First-principles data

Within RPBE + transition-state theory with a kT/h prefactor, an O vacancy near the interface of SiO₂ on the polar faces of 4H-SiC (3.5 Å into the amorphous SiO2 from interface 1, the Si face, (0001), of 4H-SiC against SiO2, total charge 0, reaction: Si-Si + a free H atom → Si• + H-Si, or a bridge of H) (remark: one path at one site in one model; the products have a lower arrangement; not checked against measurements) is found to have a base-10 logarithm of the reverse rate constant (s⁻¹) including zero-point energy at 125 °C of -8.7 and a base-10 logarithm of the reverse rate constant (s⁻¹) including zero-point energy at 400 °C of 0.4.